Compound, Space group, Theory, Energy of formation [eV per atom]
Ca₃Ni₂Al₂, #57, DFT (r2SCAN), -0.29
InF, #62, r2SCAN+rVV10, -1.82
C₁₆H₁₀N₄, #2, r2SCAN+rVV10, 0.00
Sc₃ZrTi, #38, DFT (r2SCAN), 0.07
Sr₃Pd₂Sb₄, #12, r2SCAN+rVV10, -0.92
CdVCl₄, #12, r2SCAN+U+rVV10, -1.48
Ni2PdZn8, Cmmm, DFT (r2SCAN), -0.20
Sn₄O(PO₄)₂, #14, DFT (r2SCAN), -1.90
Ca₃Ga₂Si₃O₁₂ garnet, -, DFT (r2SCAN), -3.00
Ti₃Pd₁₂Zn, #123, DFT (r2SCAN), -0.60
Mg₉Si₅, #176, DFT (r2SCAN), -0.13
MgTaMn₄, #216, DFT (r2SCAN), 0.09
Y2PdSn6, Cmmm, DFT (r2SCAN), -0.55
Tl₄CeSe₄, #12, r2SCAN+rVV10, -0.95
FeBPO₄(OH)₂, #154, r2SCAN+U, -2.04
CeCdCl₆, #12, r2SCAN+rVV10, -1.92